KNaTe2 (No. 51); r2SCAN+rVV10; elastic shear modulus 7 GPa; Young's modulus E 18 GPa
TiTa2C3 (No. 194); r²SCAN; elastic shear modulus 210 GPa; Young's modulus E 511 GPa
tetragonal LiNH2; GGA-PBE; elastic shear modulus 14.9 GPa; Young's modulus E 37 GPa
CrB (Cmcm); r²SCAN; elastic shear modulus 234 GPa; Young's modulus E 545 GPa
C14 HfOs2; r²SCAN; elastic shear modulus 97.5 GPa; Young's modulus E 263 GPa
Ag2O3 (Fdd2); r2SCAN+rVV10; elastic shear modulus 40 GPa; Young's modulus E 106 GPa
LiMgPdSn-type CrFeCoAl; r²SCAN; elastic shear modulus 108 GPa; Young's modulus E 256 GPa
LuCdB (P-3m1); r²SCAN; elastic shear modulus 47 GPa; Young's modulus E 119 GPa
RbTl2NbO4 (No. 44); r2SCAN+rVV10; elastic shear modulus 9 GPa; Young's modulus E 24 GPa
BaNdRu2O6 (No. 123); GGA-PBE; elastic shear modulus 74 GPa; Young's modulus E 196 GPa
gamma-TiAl; r²SCAN; elastic shear modulus 79 GPa; Young's modulus E 194 GPa; vs lab value: TiAl (γ, P4/mmm): shear modulus 70.1 GPa, Young's modulus 175 GPa
CdZn3S4 (No. 31); r²SCAN; elastic shear modulus 29 GPa; Young's modulus E 77 GPa
CrWO3F3 (R3); r2SCAN+U; elastic shear modulus 52.5 GPa; Young's modulus E 103 GPa
lithium niobite (LiNbO2); r²SCAN; elastic shear modulus 111 GPa; Young's modulus E 273 GPa
α-UO3 (No. 164); r2SCAN+rVV10; elastic shear modulus 55 GPa; Young's modulus E 152 GPa
purple plague (AuAl2); r²SCAN; elastic shear modulus 43 GPa; Young's modulus E 114 GPa
Y2Os3Ir (P63/mmc); GGA-PBE; elastic shear modulus 68 GPa; Young's modulus E 184 GPa
beta-NaFeO2-type ZnGeN2; r²SCAN; elastic shear modulus 104 GPa; Young's modulus E 262 GPa
Y3Cu4Si4 (Immm); r²SCAN; elastic shear modulus 82 GPa; Young's modulus E 198 GPa
TlGdS2 (No. 166); r2SCAN+rVV10; elastic shear modulus 29 GPa; Young's modulus E 73 GPa
ZrFe2Si2 (No. 139); r²SCAN; elastic shear modulus 82 GPa; Young's modulus E 211 GPa
TaP (No. 187); r²SCAN; elastic shear modulus 132 GPa; Young's modulus E 329 GPa
IrTlGe4 (No. 140); r²SCAN; elastic shear modulus 22 GPa; Young's modulus E 57 GPa
DyVO4 (I41/amd); GGA-PBE; elastic shear modulus 50 GPa; Young's modulus E 132 GPa
Hg2WS2 (No. 156); r2SCAN+rVV10; elastic shear modulus 19.6 GPa; Young's modulus E 51.5 GPa
Pd2CdZn (No. 139), NSP calculation; r²SCAN; elastic shear modulus 44 GPa; Young's modulus E 118 GPa
Ca2EuTaO6 (No. 148); r²SCAN; elastic shear modulus 70 GPa; Young's modulus E 179 GPa
LiAgB2O4 (P-1); r2SCAN+rVV10; elastic shear modulus 26.4 GPa; Young's modulus E 69.2 GPa
double perovskite NiMnSc2O6; r2SCAN+U; elastic shear modulus 94.8 GPa; Young's modulus E 246 GPa
Ti3Cd2C2 (R-3m); r²SCAN; elastic shear modulus 81 GPa; Young's modulus E 200 GPa
Ta2OsB2 (No. 127); r²SCAN; elastic shear modulus 199 GPa; Young's modulus E 494 GPa
Mn3GeC (No. 221); r²SCAN; elastic shear modulus 62 GPa; Young's modulus E 154 GPa